## Pd2PtZr3 (space group #11)
DFT-r2SCAN results
volume-normalized absorption cross section of a small nanosphere in water (400–700 nm): 16 μm²/μm³
volume-normalized absorption cross section of a small nanosphere in water (700–1350 nm): 5.0 μm²/μm³

## Y6InP2Se3 (space group C2/m)
DFT-r2SCAN results
volume-normalized absorption cross section of a small nanosphere in water (400–700 nm): 18 μm²/μm³
volume-normalized absorption cross section of a small nanosphere in water (700–1350 nm): 11 μm²/μm³